First-principles data

Na2MgSiS4 in Pc was studied in G₀W₀@r2SCAN, where its calculated difference between the direct and fundamental G0W0 band gaps without excitonic effects equals 0.27 eV.

Na2PdP2O7 in #44 was studied in G₀W₀@r2SCAN, where its calculated difference between the direct and fundamental G0W0 band gaps without excitonic effects equals 0.20 eV.